With HSE06, we obtain for a (110) film of TaOsSb (about 13 Å thick (on the ordered crystal's own axes), with P for the outermost Sb) a theoretical band gap of 0.00 eV.

Calculations on Cr substituting for Ni in O1-NiO2 in P-3m1 (1 in 9) with HSE06+D3(BJ) yield a theoretical widest gap near the Fermi level of 1.819 eV, a theoretical gap between filled and empty levels of 1.819 eV, a net spin moment of the cell of 2 μB and a largest spin moment on one atom of 1.961 μB.

With HSE06, we obtain for a neutral Ni-on-Si antisite (next to 3 Ni, 1 Ru and 6 Si) in RuPtNi2Si8 in P-1 (36-atom cell) a density of states within about 0.4 eV of the Fermi level of 0.226 states/eV per atom.

With N12, we obtain for an arsenic dopant on a germanium site (As(Ge)) in GeNi5Sn in P4/mmm, #123 (1/4 substitution) (remark: doubtful: the average over energy may be far from the value at the Fermi level itself, and can even change the other way) a density of states within about 0.4 eV of the Fermi level of 0.401 states/eV per atom.

With SevenNet-l3i5 (machine-learned potential), we obtain for AlBi3Cs3Ga2H3 in R3, #146 a transverse speed of sound in a polycrystal of 1.134 km/s and an elastic Debye temperature of 117.8 K.

With HSE06, we obtain for a (110)-oriented surface of double perovskite Ba2CdO6Te (11.8 Å slab) a surface energy of 1.00 J/m².

Calculations on a (10-11) slab of CoPt4 (around 7 Å thick, {733} surface in the parent cubic setting) with HSE06 yield a magnetic moment of 0.87 μB per atom.

Calculations on a hydrogen dopant on a fluorine site (H(F)) (next to 2 Ni and 1 Zn) in F8Ni2SrZn in Cmmm, #65 (1/32 substitution) with r2SCAN+rVV10 yield a net spin moment of the cell of 16 μB and a largest spin moment on one atom of 1.758 μB.

With LDA, we obtain for CuPtW in P4/nmm, #129 (remark: doubtful: it includes the strain energy of another functional's geometry) a formation energy of -0.16 eV per atom.

With GAM, we obtain for a lead dopant on a niobium site (Pb(Nb)) (12-fold site) in B2Nb3 in P4/mbm, #127 (with 8.33% lead) a density of states within about 0.4 eV of the Fermi level of 0.372 states/eV per atom.

Calculations on IrMg6Pd2 in P-3m1, #164 with HSE06 yield a density of states within about 0.4 eV of the Fermi level of 0.297 states/eV per atom.

With MACE-MPA-0 (machine-learned potential), we obtain for NiTi2W in P4/mmm, #123 a bulk modulus of 152 GPa.